Crystal & Symmetry & System & Theory & Remark & Result & expt. \\
\hline
CaTiMoO6 & P312 & - & B3LYP & - & calculated electronic band gap 4.32 eV & - \\
NiFeSb & #216 & - & AM05 & not the ground state & atomic volume 15.9 Å3/atom & - \\
CsCl-type LiAg & #221 & - & LDA & - & electronic DOS in a window of about ±0.2 eV centered on the Fermi energy 0.301 states/eV per atom; G_VRH 16.65 GPa; Hill-averaged Young's modulus 45.64 GPa; C11 64.05 GPa; C12 56.48 GPa; C44 39.20 GPa & - \\
SrSc2SnO6 & R32 & - & MACE-MPA-0 (machine-learned potential) & without LO-TO splitting & highest Γ-point phonon frequency 703 cm-1 & - \\
Mn6RuPtN2 & #123 & +1.5% biaxial strain in the (001) plane & GGA-PBEsol & doubtful & lattice strain perpendicular to the (001) planes -0.834 % & - \\
rubidium chloride & #225 & on the lattice of KCl & WC & - & calculated electronic band gap 5.34 eV & unstrained RbCl (rocksalt, Fm-3m): band gap = 8.2 eV (80 K, direct, Γ15(3/2)-Γ1 interband threshold, optical absorption) \\
tungsten mononitride & #139 & - & GGA-PBEsol & doubtful: it includes the strain energy of another functional's geometry & E_form -0.20 eV per atom & WN (δ, WC-type, P-6m2): formation enthalpy = -24.5 kJ/mol, or -0.127 eV/atom (298 K) \\
EuCa9Mg5As10 & Cm & - & PBE+U & - & calculated gap between occupied and unoccupied bands at the sampled k-points (may overestimate the band gap, reported as 0 below 0.1 eV) 0.90 eV & - \\
NaSbSeTe & - & 2D sheet, -1.2% uniaxial strain along a shortest lattice vector & RPBE & - & EA 4.15 eV & - \\
epsilon-FeSi & P213 & at 6 GPa & GGA-PBE & - & atomic volume 10.8 Å3/atom & - \\
HfZrAs3Se & P4mm & +3% biaxial strain in the (110) plane, other dimensions held & PET-OMat-S (machine-learned potential) & - & strain energy 27.20 meV/atom; mean in-plane stress σ∥ (positive = tensile) 6.728 GPa & - \\
CdFeF4 & #123 & - & r²SCAN & doubtful: it includes the strain energy of another functional's geometry & E_form -2.33 eV per atom & - \\
GaAlN2 & #156 & P3m1 order with 12% unlike pairs & SevenNet-0 (machine-learned potential) & - & atomic volume 11.2 Å3/atom & - \\
FeCoF4 & #65 & -1.6% uniaxial strain along [010] & vdW-DF-C09 & - & lowest optical phonon frequency at Γ (imaginary shown as negative) -40.94 cm-1 & - \\
YAuO2 & #194 & +1.5% biaxial strain in the (0001) plane & GGA-PBE & - & lowest optical phonon frequency at Γ (imaginary shown as negative) 27.94 cm-1; mean high-frequency relative permittivity 5.328; orientationally averaged refractive index in the long-wavelength limit 2.308; optical birefringence (extraordinary minus ordinary) -0.072 & - \\
W2Pt & #225 & on the lattice of W2Ni & LDA & without LO-TO splitting & highest Γ-point phonon frequency 205 cm-1 & - \\